Simulation summary

formula	case	method	remark	core-level Ti 2p3/2 binding-energy shift (relative to the substrate's own line) [eV]
clean TiN(100)	surface Ti atom (bonded to 5 N, and to F of the adsorbate; level with the adsorbate-free surface's top heavy atom; Ti-N 2.03 to 2.24 Å, Ti-adsorbate F 2.03 Å; one of 2 alike) beside intact adsorbed WF6, coverage 0.86 per nm²	PBEsol ΔSCF on r2SCAN+rVV10 geometries	its lab check passed, but had no case like this	0.30
bare C54-phase TiSi2(001)	surface Ti atom (bonded to 8 Si, and to F of the adsorbate; 0.1 Å above the adsorbate-free surface's top heavy atom) beside intact adsorbed MoF6, coverage 0.64 per nm²	PBEsol ΔSCF on r2SCAN+rVV10 geometries	its lab check passed, but had no case like this; the thin slab distorts; the surface is metastable, as it has a lower form; partly dissociated, with a bond stretched by over 18%; at best metastable, as a reacted form is lower; a bond of the surface opens	0.81